RPBE//r2SCAN+rVV10 gives the reaction Y* + CH3OH(g) → Y(OCH3)* + H* (on O) at a top Y atom (originally bonded to 5 O) on Y2O3 (bixbyite), (111) surface, no adsorbates (1.94 nm² cell) (remark: not checked against measurements; a state may be metastable) a ΔE_uptake of the ligand of -1.56 eV.

PBEsol at r2SCAN's lattice predicts that a nearest-neighbor V_{N}–S_{N} pair in alpha-GaN (charge 0, Cs symmetry, local vibrational mode: the 2nd highest of 3, in a phonon gap) (remark: its lab check passed, but had no case like this; the structure may be metastable in r2SCAN) has an ω_harm of 363 cm⁻¹.